Computed values

We ran r2SCAN on a Sn-for-Al substitution in PdAl (#198) (on 1 of 16 sublattice sites) (remark: doubtful) and found that its substitutional energy is 1.1 eV.
We ran LDA on a neutral missing Sn atom in Ag2CuSnSe4 (#82) (32-atom simulation cell, with respect to the elemental phases) (remark: doubtful: it includes the strain energy of another functional's geometry) and found that its formation energy E_f is 3.9 eV.